Calculated properties

When the point defect Ru(Sn) in cassiterite (SnO2) (charge 0, spin 1, about D2h symmetry, nucleus: Sn with 6 O at 2.06 to 2.07 Å, 3.7 Å from the atom with the most spin, mean of 4 alike) is calculated with r2SCAN on HSE06 geometries (remark: the isotropic part lacks core polarization), the isotropic ¹¹⁹Sn hyperfine coupling constant A_iso is 19.3 MHz and the anisotropic part (A∥ − a)/2 of the ¹¹⁹Sn hyperfine interaction is 0.47 MHz.